Calculations on ferroelectric LiNbO3 (space group R3c) (+1% uniaxial strain along [11-20]) with DFT-PBEsol yield a hole mass (harmonic mean over directions) of 1.895 m_e, an energy relative to the unstrained cell of 0.443 meV/atom and a uniaxial stress, positive in tension of 1.675 GPa. With DFT-PBEsol, we obtain for gamma-GeTe (space group Pnma) (remark: doubtful: it includes the strain energy of another functional's geometry) an energy relative to the rocksalt structure of 3.16 meV/atom. Calculations on trigonal ordered Ge$_{0.5}$Sn$_{0.5}$Ta$_2$C$_2$ (space group P3m1, No. 156) with MACE-MPA-0 (machine-learned potential) yield a volume of 15.6 Å³ per atom. Calculations on FeB-type TiSi (space group Pnma, No. 62) (+3% axial strain in the [001] direction) with DFT-PBEsol yield a density of states within about 0.2 eV of the Fermi level of 0.350 states/eV per atom.